Computed values

formula, symmetry, case, functional, remark, result
tetragonal TaP, I41md, "freestanding 0.66 nm (100) film, number of atomic layers: 4, T: 300 K, transport axis: [001]", RPBE on rescaled r²SCAN geometries, not checked against measurements, width-normalised ballistic conductance for a chemical potential shift of -0.2 eV 1.64 G₀/nm; width-normalised ballistic conductance for a chemical potential shift of -0.1 eV 1.22 G₀/nm; width-normalised ballistic conductance for a chemical potential shift of +0.1 eV 2.28 G₀/nm; width-normalised ballistic conductance for a chemical potential shift of +0.2 eV 3.12 G₀/nm
cubic Ir, Fm-3m, "freestanding 3.08 nm (100) film, number of atomic layers: 16, T: 300 K, transport axis: [011]", DFT-r2SCAN, not checked against measurements, conductance per unit width in the ballistic limit 65.6 G₀/nm; ballistic conductance per unit area 1.65 ×10¹⁵ S/m²; specific ballistic conductance (G/A) divided by its bulk value 0.822; fraction of bulk conductivity at the same constant scattering time 0.701
cubic Al, Fm-3m, "freestanding 0.69 nm (111) film, slab of 3 atomic layers, ordered H adlayer (7.3 atoms/nm²) on the top surface, 300 K, transport along [10-1]", PBEsol on rescaled r²SCAN geometries, not checked against measurements, conductance per unit width in the ballistic limit 7.91 G₀/nm; ballistic conductance per unit area 0.881 ×10¹⁵ S/m²; specific ballistic conductance (G/A) divided by its bulk value 0.605; fraction of bulk conductivity at the same constant scattering time 0.387; fraction of the adsorbate-free film's ballistic conductance along the same lattice direction 0.715
cubic RuSi, Pm-3m, "freestanding 1.24 nm (110) film, number of atomic layers: 6, T: 300 K, transport axis: [001]", PBEsol + non-self-consistent spin-orbit coupling on rescaled r²SCAN geometries, not checked against measurements, width-normalised ballistic conductance for a chemical potential shift of -0.2 eV 12.3 G₀/nm; width-normalised ballistic conductance for a chemical potential shift of -0.1 eV 12.1 G₀/nm; width-normalised ballistic conductance for a chemical potential shift of +0.1 eV 11.2 G₀/nm; width-normalised ballistic conductance for a chemical potential shift of +0.2 eV 10.8 G₀/nm
cubic Mo, Im-3m, "freestanding 2.28 nm (111) film, number of atomic layers: 25, T: 300 K, transport axis: [10-1]", PBEsol + non-self-consistent spin-orbit coupling on rescaled r²SCAN geometries, not checked against measurements, conductance per unit width in the ballistic limit 14.7 G₀/nm; ballistic conductance per unit area 0.505 ×10¹⁵ S/m²; specific ballistic conductance (G/A) divided by its bulk value 0.413; fraction of bulk conductivity at the same constant scattering time 0.151
hexagonal MoP, P-6m2, "freestanding 0.49 nm (11-20) film, number of atomic layers: 3, T: 300 K, transport axis: [1-100]", DFT-r2SCAN, not checked against measurements, conductance per unit width in the ballistic limit 2.21 G₀/nm; ballistic conductance per unit area 0.354 ×10¹⁵ S/m²; specific ballistic conductance (G/A) divided by its bulk value 0.596; fraction of bulk conductivity at the same constant scattering time 0.322
cubic RuAl, Pm-3m, "freestanding 2.95 nm (110) film, slab of 14 atomic layers, ordered O adlayer (7.9 atoms/nm²) on the top surface, 300 K, transport along [001]", PBEsol on rescaled r²SCAN geometries, not checked against measurements; functionals differ widely on its moments, width-normalised ballistic conductance for a chemical potential shift of -0.2 eV 46.1 G₀/nm; width-normalised ballistic conductance for a chemical potential shift of -0.1 eV 46.6 G₀/nm; width-normalised ballistic conductance for a chemical potential shift of +0.1 eV 42.3 G₀/nm; width-normalised ballistic conductance for a chemical potential shift of +0.2 eV 39.5 G₀/nm
tetragonal Mo2N, I41/amd, "freestanding 0.79 nm (001) film, 12 atomic layers, 300 K, current along the less conductive in-plane <100> axis", PBEsol on rescaled r²SCAN geometries, not checked against measurements, width-normalised ballistic conductance for a chemical potential shift of -0.2 eV 6.96 G₀/nm; width-normalised ballistic conductance for a chemical potential shift of -0.1 eV 5.48 G₀/nm; width-normalised ballistic conductance for a chemical potential shift of +0.1 eV 4.45 G₀/nm; width-normalised ballistic conductance for a chemical potential shift of +0.2 eV 5.49 G₀/nm
hexagonal TaN, P-6m2, "freestanding 0.44 nm (11-20) film, number of atomic layers: 3, T: 300 K, transport axis: [1-100]", RPBE on rescaled r²SCAN geometries, not checked against measurements, width-normalised ballistic conductance for a chemical potential shift of -0.2 eV 3.82 G₀/nm; width-normalised ballistic conductance for a chemical potential shift of -0.1 eV 3.42 G₀/nm; width-normalised ballistic conductance for a chemical potential shift of +0.1 eV 3.02 G₀/nm; width-normalised ballistic conductance for a chemical potential shift of +0.2 eV 3.29 G₀/nm
hexagonal Ru, P63/mmc, "freestanding 1.41 nm (10-10) film, 12-atomic-layer slab, Ru termination on both sides, each cut 0.78 Å above the adjacent layer, 300 K, current ∥ [1-210]", DFT-r2SCAN, "not checked against measurements; magnetic here, unlike the bulk, perhaps spuriously; functionals differ widely on its moments", width-normalised ballistic conductance for a chemical potential shift of -0.2 eV 23.1 G₀/nm; width-normalised ballistic conductance for a chemical potential shift of -0.1 eV 24.1 G₀/nm; width-normalised ballistic conductance for a chemical potential shift of +0.1 eV 24.3 G₀/nm; width-normalised ballistic conductance for a chemical potential shift of +0.2 eV 24.8 G₀/nm
Rh, Fm-3m, "free-standing 0.66 nm thick (111) film, 3 atomic layers, with 8 N atoms/nm² adsorbed in an ordered layer on the top face, 300 K, current along [10-1]", RPBE on rescaled r²SCAN geometries, not checked against measurements; functionals differ widely on its moments, width-normalised ballistic conductance for a chemical potential shift of -0.2 eV 12.4 G₀/nm; width-normalised ballistic conductance for a chemical potential shift of -0.1 eV 11.8 G₀/nm; width-normalised ballistic conductance for a chemical potential shift of +0.1 eV 10.5 G₀/nm; width-normalised ballistic conductance for a chemical potential shift of +0.2 eV 11.0 G₀/nm
NiAl, Pm-3m, "free-standing 1.82 nm thick (110) film, 9 atomic layers, 300 K, current along [1-10]", DFT-r2SCAN, not checked against measurements, conductance per unit width in the ballistic limit 21.1 G₀/nm; ballistic conductance per unit area 0.896 ×10¹⁵ S/m²; specific ballistic conductance (G/A) divided by its bulk value 0.871; fraction of bulk conductivity at the same constant scattering time 0.759